When Mg3MnV8O16 (space group Cm) is calculated with r2SCAN meta-GGA, the magnetization M is 0.18 μB/atom.

When rhombohedral ordered Mg0.5Cd0.5S (space group R-3m) (at 4 GPa) is calculated with r2SCAN meta-GGA, the volume per atom is 18.2 Å³ per atom.

We ran PBE+D3(BJ) on monoclinic BiSc3SeTe5 (space group Cm) and found that its mean first-shell distance at the Sc site is 2.819 angstrom.

We ran GGA-PBE on rhombohedral InScO3 (space group R32) (remark: doubtful: it includes the strain energy of another functional's geometry) and found that its formation enthalpy is -2.54 eV per atom.